DFT results

crystal & symmetry & system & theory & result \\
\hline
NiRu$_{2}$Sc$_{3}$Sn$_{3}$ & P$\bar{6}$2m & - & TASK & mean density of states in a window of roughly ±0.2 eV centred on E$_{F}$ 0.580 states/eV per atom \\
In$_{2}$SSn & I$\bar{4}$2d & (110) facet, 8.8 Å thick & r²SCAN+D3(BJ)-ATM & ionisation energy 4.75 eV \\
Co$_{4}$TaTi$_{5}$ & P4/mmm & - & r2SCAN meta-GGA & atomic volume 14.2 Å³ per atom \\
MnCo5 & P4/mmm & - & PET-OMat-S (machine-learned potential) & atomic volume 10.8 Å³ per atom \\